First-principles data

chalcopyrite SnZnP2 [I-42d], under biaxial strain of +3% in the (110) plane by GGA-PBEsol → calculated direct band gap 0.350 eV [observed: unstrained SnZnP2 (I-42d): band gap = 1.66 eV]